| formula | space group | functional | reflectance at 450 nm [%] | reflectance at 550 nm [%] | reflectance at 633 nm [%] | reflectance at 650 nm [%] |
|---|---|---|---|---|---|---|
| Sc4Ru5Sn | P4/mmm | DFT (r2SCAN) | 42 | 42 | 34 | 33 |